Computed values

an antiparallel bilayer of CdI2-type ZnBr2 sliding from AbC AcB to AbC BaC stacking, sites lettered from the bottom, anions in capitals by r2SCAN+rVV10 (remark: this method missed its lab check; rough, as the fitted sliding curve is poor) → domain wall (DW) width (shear type, Frenkel-Kontorova estimate) 3.25 nm
bilayer of GaSe-type GaInS2 (S-Ga-In-S from the bottom) on GaSe-type GaInS2 (S-In-Ga-S from the bottom) sliding from AbbA BccB to AbbA CaaC stacking, stacking sequence read from the bottom up, capital letters denote anions by optB86b-vdW (remark: the same calculation in r2SCAN+rVV10 missed its lab check) → domain wall (DW) width (shear type, Frenkel-Kontorova estimate) 3.59 nm
parallel bilayer WSi2N4, AbBcBbA BcCaCcB → AbBcBbA CaAbAaC sliding, 4 GPa out-of-plane compression, bottom-to-top site notation, anions capitalized by r2SCAN+rVV10 (remark: this method missed its lab check) → domain wall (DW) width (shear type, Frenkel-Kontorova estimate) 5.11 nm
parallel bilayer MoSi2N4, AbBcBbA BcCaCcB → AbBcBbA CaAbAaC sliding, 4 GPa out-of-plane compression, bottom-to-top site notation, anions capitalized by r2SCAN+rVV10 (remark: this method missed its lab check) → domain wall (DW) width (shear type, Frenkel-Kontorova estimate) 5.02 nm
AbbA BccB → AbbA CaaC sliding transition in GaSe-type Ga2SeTe bilayers with Te faces at the interface (Se-Ga-Ga-Te below, Te-Ga-Ga-Se above), stacking sequence read from the bottom up, capital letters denote anions by rev-vdW-DF2 (remark: the same calculation in r2SCAN+rVV10 missed its lab check; sensitive to the choice of valence shells) → domain wall (DW) width (shear type, Frenkel-Kontorova estimate) 3.94 nm